First-principles data

Q: What does rev-vdW-DF2 give for an adlayer of AlF on Al-terminated Al3Ta(110) (1.4 nm² cell)?
A: The work function (0.7 per nm²) is 4.60 eV, the mean Bader charge per adsorbate (0.7 per nm²) is -0.15 e, the work function (10.8 per nm²) is 5.36 eV and the mean Bader charge per adsorbate (10.8 per nm²) is -0.03 e.

Task: estimate the DD-r2SCAN result for Na incorporated on the Hf sublattice in m-hafnium oxide (net spin 0 μB at charge -1 and 1 μB at charge -2) (remark: one charge is never the lowest (negative U); one vibration describes it poorly; from an extrapolated curve; such values missed their lab check).
Answer: Huang Rhys factor (charge -1, from the geometry of charge -2) 46

Q: What does r2SCAN+rVV10 give for the ligand transfer F* + AlCl2(CH3) → Cl* + AlFCl(CH3), which hands Cl to a top Si atom (originally bonded to 3 O and 1 F) on low-cristobalite SiO2(101) with 4.9 F per nm² (1.63 nm² cell)?
A: The zero-point correction to the activation barrier (from the adsorbed state) is -0.01 eV, the zero-point correction to the transition-state energy (relative to the separated reactants) is 0.02 eV, the zero-point correction to the adsorption energy before reaction is 0.03 eV and the zero-point correction to the reaction energy (from the separated reactants to the separated products) is -0.01 eV.

Task: estimate the optB88-vdW//rev-vdW-DF2 result for cleavage of adsorbed cyclo[CH(SiI)CHCHCHCH] into adsorbed cyclopentadienyl and adsorbed SiI on the Si-terminated NiSi2(111) surface (remark: the same calculation in rev-vdW-DF2 missed its lab check).
Answer: activation barrier from the adsorbed reactant 0.44 eV

Q: What does r2SCAN+rVV10 give for the reaction Mo(NMe2)4 → C8H23MoN4* + H* (by C-H scission; Mo(NMe2)4 = tetrakis(dimethylamido)molybdenum) at a full inhibitor layer of acetylacetone (enol) (bound by Hacac → C5H7O2* + ½ H2; 3.3 per nm²), less one molecule per cell, on bare Mo(110) (1.54 nm² cell) (remark: not checked against measurements)?
A: The reaction energy (from the separated reactants to the adsorbed products) is -1.07 eV.

Q: What does rev-vdW-DF2 give for CCCC adsorbed on Ir(111)?
A: The net Bader charge on the adsorbate is -0.76 e, the work function change on adsorption (one adsorbate per 1.03 nm²) is -0.32 eV and the highest harmonic wavenumber of the adsorbate is 1732 cm-1.

Task: estimate the rev-vdW-DF2//r2SCAN+rVV10 result for the reaction Ru(acac)2(CO)2 → Ru(acac)2(CO)* + CO (Ru(acac)2(CO)2 = bis(acetylacetonato)dicarbonylruthenium) on Mo native oxide, modeled as a-MoO3 with 4.1 OH/nm² (1.46 nm² cell) (remark: not checked against measurements; one patch of a glass that a learned potential made).
Answer: reaction energy (from the separated reactants to the separated products) 0.09 eV

Q: What does r2SCAN+rVV10 give for Hf0.5Zr0.5O2:Ge (9.38 cat%) in the monoclinic P21/c phase (stress-free, one quasi-random Zr15Hf14Ge3O64 cell) (remark: not checked against measurements)?
A: The energy relative to the polar Pca21 phase is -28.8 meV per formula unit.